formula	space group	system	functional	result
WAlO4	Cmmm	+3.6% biaxial strain in the (010) plane, other dimensions held	DFT-r2SCAN	average distance from each atom to its closest neighbor 1.931 Å; shortest Al–neighbor distance in the first coordination shell 1.913 Å; first-shell Al bond distance (max.) 1.980 Å
B2 In1 Lu1 O6	R3̄	-	HSEsol	calculated bandgap energy 5.55 eV